Calculated properties

With DFT-PBEsol, we obtain for hexagonal Cu3 Sn1 in P63/mmc, #194 a DOS within ~0.4 eV of EF of 0.258 states/eV per atom.

Calculations on trigonal Ca1 Ga2 Mg1 Pd2 in P-3m1, #164 with HSEsol (remark: doubtful) yield a DOS within ~0.4 eV of EF of 0.358 states/eV per atom.

Calculations on the neutral C_{i} defect in cubic Ba1 Li3 Nb4 O12 in Im-3, #204 (40 atoms per supercell) with DFT-HSE06 yield a DOS within ~0.4 eV of EF of 0.085 states/eV per atom.

Calculations on the Mn_{Cu} defect in hexagonal Ba1 Cu1 Si1 in P-6m2, #187 (1/12 substitution) with DFT (LDA) yield a DOS within ~0.4 eV of EF of 0.716 states/eV per atom, a near-EF spin polarization of 2.44 %, a total magnetization of the cell of 4.098 μ_B and a largest atomic spin magnetic moment of 3.537 μ_B.

Calculations on the Ti_{Zr} defect in tetragonal Au1 Ge2 Zr2 in P4/mbm, #127 (1/12 substitution) with DFT-HSE06 yield a DOS within ~0.4 eV of EF of 0.326 states/eV per atom.

Calculations on the Li_{Cu} defect in orthorhombic dicalcium cuprate (Ca2CuO3) in Immm, #71 (1/5 substitution) with DFT-r2SCAN yield a DOS within ~0.4 eV of EF of 0.115 states/eV per atom.

With r2SCAN+D3(BJ), we obtain for the neutral O_{i} defect in orthorhombic Al4 Rh3 Ru1 in Pmmm, #47 (32 atoms per supercell) a DOS within ~0.4 eV of EF of 0.249 states/eV per atom.

Calculations on the Te_{Bi} defect (site 2 of 2) in triclinic As2 Bi3 La6 Sb1 in P-1, #2 (1/9 substitution) with vdW-DF2 yield a DOS within ~0.4 eV of EF of 0.202 states/eV per atom.

Calculations on the C_{N} defect (site 7 of 8) in trigonal N8 Nb3 Ta4 Zr1 in P3m1, #156 (doped with 4.17% carbon) with DFT-r2SCAN yield a DOS within ~0.4 eV of EF of 0.260 states/eV per atom.

Calculations on the neutral V_{Li} defect in double perovskite Ba2LiOsO6 (40 atoms per supercell) with DFT-r2SCAN yield a DOS within ~0.4 eV of EF of 0.472 states/eV per atom.

Calculations on the Zn_{Cu} defect in tetragonal Au5 Bi1 Cu1 in P4/mmm, #123 (1/4 substitution) with r2SCAN+rVV10 yield a DOS within ~0.4 eV of EF of 0.341 states/eV per atom.

With BEEF-vdW, we obtain for the Ga_{In} defect in tetragonal In1 Np2 Pd2 in P4/mbm, #127 (1/6 substitution) (remark: not the ground state; doubtful: the cells may be in different spin or electronic states, so their differences needn't come from the stated change) a DOS within ~0.4 eV of EF of 1.919 states/eV per atom, a near-EF spin polarization of 68.42 % and a total magnetization of the cell of 48.39 μ_B.

With rMS-RPBEl, we obtain for tetragonal Ag1 Ba4 Zn1 in P4/mmm, #123 a DOS within ~0.4 eV of EF of 1.015 states/eV per atom.

Calculations on Mo3N2 in C2/c with DFT-HSE06 yield a DOS within ~0.4 eV of EF of 0.440 states/eV per atom.

With DFT-PBEsol, we obtain for In substituting for Pd in Pd2NiTe4 in C2/m (1 in 8) a DOS within ~0.4 eV of EF of 0.555 states/eV per atom.

Calculations on K substituting for Zr (6-fold site) in hexagonal ZrO in P-62m (1 in 18) with DFT-HSE06 yield a DOS within ~0.4 eV of EF of 0.197 states/eV per atom.